* the reaction AlH(CH3)2* → AlH(CH3)* + CH3* on Al/Ru-terminated RuAl(110): RPBE//rev-vdW-DF2 (remark: it probably has a faster way to split; the saddle is mainly another motion than the bond's breaking) ETS − EIS, with the adsorbed reactant as initial state 0.07 eV, transition-state energy relative to the gas-phase reactant -1.90 eV
* gas-phase ligand exchange between Hf(CH3)F3 and Al(CH3)3 to form Hf(CH3)2F2 and Al(CH3)2F: ωB97X-D3(BJ) ΔS of reaction at 1 bar and 298 K 19.6 J/(mol K), ZPE correction to ΔH_rxn -1.9 kJ mol⁻¹
* wurtzite AlN, Zr_{Al}–Sc_{Al} center, charge 0, spin 1/2, about C1 symmetry, nucleus: Sc with 4 N at 2.05 to 2.10 Å, part of the defect, 3.02 Å from the atom with the most spin: HSE06 net spin within the atom's Voronoi cell 0.288 electrons, site-projected net spin of s character (PAW sphere) 0.005 electrons, p contribution to the site's PAW-sphere spin magnetisation 0.027 electrons, d-orbital spin population in the atom's PAW sphere 0.187 electrons
* amorphous In-Ga oxide (In:Ga = 1:5), O atom (bonded to 3 Ga; 3.28 Å from the defect) at an O vacancy (charge 0; the missing O was bonded to 1 In and 2 Ga; nearest metals In at 1.8 Å, Ga at 1.8 Å, Ga at 3.0 Å, Ga at 3.1 Å and Ga at 3.5 Å): LAK on r²SCAN geometries (remark: such values missed their lab check; a learned potential made the glass) C_Q(¹⁷O) 5.13 MHz
* bare tetragonal SrTiO3(001), TiO2-ended, ordered monolayer of the carboxylic acid C19H38O2 (R-COOH → RCOO* + H*, R = octadecyl, H* on a surface anion): rev-vdW-DF2 (remark: this kind of calculation missed its lab check) optimal packing density in terms of energy per molecule, comparing 3.3 and 4.95 3.30 molecules/nm²
* HfO2 (Pca21), Zr_{Hf}–Si_{Hf} center, charge +1, spin 1/2, about C1 symmetry, nucleus: O with 1 Si at 1.78 Å, 1 Hf at 2.48 Å and 1 Zr at 2.71 Å, with the most spin: HSE06 (remark: the electron may be partly the host's own) isotropic hyperfine interaction with the oxygen-17 nucleus -51.4 MHz, electron–nuclear dipolar coupling constant T for ¹⁷O (A∥ = A_iso + 2T) -112 MHz, e²qQ/h for ¹⁷O -10.8 MHz, η 0.79, net spin within the atom's Voronoi cell 0.714 electrons, site-projected net spin of s character (PAW sphere) 0.012 electrons
* tungsten interstitial in amorphous GeS2, averaged over the lowest-energy site in each cell: HSE06 on r²SCAN geometries (remark: not checked against measurements; a learned potential made the glass; charge or spin leaves the guest in some cells; the guest binds to a flaw of the glass in some cells; an electronic state is unsure) (2+/+) thermodynamic transition level above the valence band edge 0.32 eV
* the reaction Ni(CH2CHCH2)(Cp)* → Ni(cyclo[CCHCHCHCH])(CH2CHCH2)* + H* on Ni-terminated δ-Ni2Si(100) (axes b < a < c) precovered with 1.9 CH2CHCH2 per nm², 1.05 nm² cell: optB88-vdW//rev-vdW-DF2 (remark: the same calculation in rev-vdW-DF2 missed its lab check on clean surfaces' barriers; the barrier may be too high, as the path starts above the reactants' lowest state) transition-state energy relative to the gas-phase reactant -0.71 eV
* melt-quenched amorphous InGaZnO4 (quench rate 3 K/ps), Zn atom (bonded to 5 O; to 4 O without the defect; 2.54 Å from the defect) at interstitial H (charge +1; as a hydroxyl; nearest metals Ga at 2.4 Å, Zn at 2.5 Å, In at 2.9 Å, Zn at 3.0 Å and Ga at 3.3 Å): r²SCAN (remark: such values missed their lab check; a learned potential made the glass) ⁶⁷Zn quadrupolar coupling constant C_Q -19.2 MHz, quadrupole asymmetry parameter η 0.66
* hydroxylated α-Al2O3 (0001) with a bridging OH density of 15.3 nm⁻², reaction O-H* + O-Ge(OH)3* → (O)2Ge(OH)2* + H2O (condensation; following O-H* + GeCl4 → O-GeCl3* + HCl and then O-GeCl3* + H2O → O-GeCl2(OH)* + HCl and then O-GeCl2(OH)* + H2O → O-GeCl(OH)2* + HCl and then O-GeCl(OH)2* + H2O → O-Ge(OH)3* + HCl; the grafted Ge is bonded to one O and two OH of the surface), simulation cell of area 1.37 nm²: r²SCAN+rVV10 (remark: not checked against measurements) reverse activation barrier Ea,r with respect to the adsorbed products 0.49 eV
* amorphous-phase Ga2O3, Ga atom (bonded to 4 O; to 5 O without the defect; 2.31 Å from the defect) at an O vacancy (charge 0; the missing O was bonded to 3 Ga; nearest metals Ga at 1.4 Å, Ga at 1.7 Å, Ga at 2.3 Å, Ga at 3.3 Å and Ga at 3.4 Å): r²SCAN (remark: not checked against measurements; a learned potential made the glass; includes a lasting rearrangement of the glass; with the core hole its sign may differ) initial-state ΔBE(Ga 1s) vs. the Ga mean in the defect-free film 0.13 eV, Ga 1s BE shift (initial state only, same atom, defective minus pristine) 0.10 eV
* Cd-Te bond oxidation in an aqueous medium with H2O2 as the oxidizing agent (CdTe represented by a Cd(OH)(H2O)2-TeH cluster), 1 M etchant, 3 extra explicit solvent waters, competing path to the lowest found, oxidation in multiple steps: PBE0-D3(BJ)/SMD//B3LYP-D4 (remark: this method missed its lab check; the metal has fewer neighbors than in many solids, so may react far more easily than its film; the metal may hold too few waters; ωB97M-V's barriers on metals are below measured ones) activation free energy at 25 °C (largest rise from the reactants or any earlier minimum) 96.6 kJ mol⁻¹
* SiFI3(ads) → SiFI2(ads) + I(ads) on C54-TiSi2(131) (Si/Ti termination, a < b < c): optB88-vdW//rev-vdW-DF2 (remark: the same calculation in rev-vdW-DF2 missed its lab check; an adsorbate has partly split; close to its periodic image, so may depend on the cell's size; it probably has a faster way to split; no saddle, as the path falls straight to the products; the top lies below the separated reactants or products) forward barrier on the proposed reaction coordinate, measured from the adsorbed reactant -0.04 eV
* amorphous In-Ga oxide (In:Ga = 1:1), In atom (with a share of the trapped electrons; neighbours O at 2.24, 2.25, 2.29, 2.31 and 2.61 Å; nearest metal Ga at 3.15 Å; 1.74 Å from the defect) at an O vacancy (charge 0; the missing O was bonded to 3 In and 1 Ga; nearest metals In at 1.7 Å, In at 2.0 Å, In at 2.4 Å, Ga at 2.4 Å and Ga at 3.4 Å): r²SCAN (remark: a learned potential made the glass) additional s electron count in the atom's sphere compared with its defect-free value 0.14
* ordered Hf0.5Zr0.5O2 (Pc), Y_{Zr}–La_{Zr} center, atomically ordered alloy, global-minimum geometry for each charge state q: DD-r²SCAN (remark: the pair may not be bound; its two charges lie on unlike sites or axes; not checked against measurements) (0/2-) thermodynamic transition level above the valence band edge 1.35 eV, pressure dependence of the (0/-2) level above EV, d(ET − EV)/dP 6 meV/GPa, shift per unit pressure of the (0/-2) trap depth measured from the conduction band edge, EC − ET 7 meV/GPa
* zinc-blende InP, O_{P}–Mg_{In} center, charge 0, atom: P with 3 In at 2.53 to 2.56 Å and 1 Mg at 2.57 Å, 2.6 Å from the defect: HSE06 ΔSCF on r²SCAN geometries (remark: such values missed their lab check, which had only other elements; one k-point can split like atoms by about 0.3 eV) ΔBE(P 2p) vs. defect-free bulk -0.38 eV
* In-Ga-Zn oxide (amorphous, 1:1:2 metal atomic ratio), Zn atom (bonded to 4 O; 2.85 Å from the defect) at an O vacancy with one H 2.2 Å away (charge -1; as H on metal; the missing O was bonded to 2 Ga and 1 Zn; the metals nearest to the vacant site are Ga at 1.6 Å, Zn at 1.7 Å, Ga at 2.7 Å, Zn at 3.1 Å and Zn at 3.2 Å): HSE06 on r²SCAN geometries (remark: such values missed their lab check; a learned potential made the glass; metals trap two of the electrons, and in HSE06 such forms are almost never as stable as charge +1; includes a lasting rearrangement of the glass) ⁶⁷Zn quadrupolar coupling constant C_Q -26.1 MHz
* bare β-Si3N4(10-10), N atom (bonded to 3 H, and to Si of the surface) of intact adsorbed NH3, coverage 0.76 per nm²: r²SCAN on r²SCAN+rVV10 geometries ground-state partial charge on N from Bader analysis -1.45 e, atoms-in-molecules (AIM) charge on N with the core vacancy present and its charge counted -1.44 e, change in adsorbate Bader electron population from the ground state to the core-hole state (overestimates electron transfer) 0.16
* Si2N2O (Cmc21), C_{N}–C_{N} center, charge -1, spin 1/2, about C1 symmetry, nucleus: Si with 1 O at 1.63 Å, 2 N at 1.73 to 1.74 Å and 1 C at 1.78 Å, 1.78 Å from the atom with the most spin: HSE06 (remark: the isotropic part lacks core polarization) eigenvalue of A(²⁹Si) closest to zero 27.2 MHz, intermediate-magnitude principal value of the ²⁹Si hyperfine tensor 31.3 MHz, ²⁹Si HF tensor principal value Aii (largest in magnitude) 32.0 MHz
* reaction Co(Me-amd)2* + H* → Co(Me-amd)* + HMe-amd* on Co(0001), HMe-amd: N,N'-dimethylacetamidine, Me-amd: N,N'-dimethylacetamidinate: harmonic transition-state theory on rev-vdW-DF2 (remark: this method missed its lab check on barriers) log₁₀(k1/s⁻¹), forward step, per site with θ = 1 for each adsorbed reactant, T = 200 °C -5.2, log₁₀(k1/s⁻¹), forward step, per site with θ = 1 for each adsorbed reactant, T = 300 °C -1.6, log₁₀(k1/s⁻¹), forward step, per site with θ = 1 for each adsorbed reactant, T = 400 °C 0.9, log10 of the reverse reaction rate per site in s⁻¹ at unit coverages and 300 °C 3.1
* SiC (F-43m), C vacancy at the Si-core 90° Shockley partial, Burgers vector 1/6⟨112⟩, line along ⟨110⟩, glide plane (111), core structure: glide set, with the double-period reconstruction, one defect per 12.3 Å of line: r²SCAN separation between the most favourable binding site and the centre of the dislocation core in charge state +2 0.4 angstrom, percentage excess in Voronoi volume, in the pristine core, at its preferred site in charge state +2 0.9 %
* gaseous Ti(MeCp)F3, name: trifluoro(methylcyclopentadienyl)titanium: G0W0@ωB97X-D3(BJ)//ωB97X-D3(BJ) (remark: not checked against measurements) electron binding energy of occupied level 19, numbered downward from the highest with degenerate levels taken together 22.2 eV, electron binding energy of occupied level 20, numbered downward from the highest with degenerate levels taken together 23.4 eV, electron binding energy of occupied level 21, numbered downward from the highest with degenerate levels taken together 24.7 eV, electron binding energy of occupied level 22, numbered downward from the highest with degenerate levels taken together 28.0 eV, electron binding energy of occupied level 23, numbered downward from the highest with degenerate levels taken together 35.0 eV
* amorphous In-Ga oxide (In:Ga = 2:1), In atom (with a share of the trapped electrons; neighbours O at 2.07, 2.19, 2.39, 2.43 and 2.49 Å; nearest metal Ga at 2.71 Å; 2.65 Å from the defect) at interstitial H (charge -1; as a hydroxyl; nearest metals Ga at 2.3 Å, Ga at 2.4 Å, In at 2.6 Å, In at 2.8 Å and Ga at 3.0 Å): LAK ΔSCF on r²SCAN geometries (remark: not checked against measurements; a learned potential made the glass; it may ionize in a larger cell; metals trap two of the electrons, and in HSE06 such forms are almost never as stable as charge +1; includes a lasting rearrangement of the glass; without the cell's charged background, about 0.2 eV higher per unit of positive charge) In 3d binding energy relative to the average for indium in the defect-free film -0.58 eV
* amorphous Ru50Ti50 with one Ru atom replaced by In, averaged over sites: PBEsol on r²SCAN geometries (remark: the same calculation in r2SCAN missed its lab check; a learned potential made the glass; some hops end in hardly any well; sites were chosen for an easy hop of the host's atom) Ea(vacancy hop) − Ea(Ru self-hop), from barrier difference minus vacancy binding -0.59 eV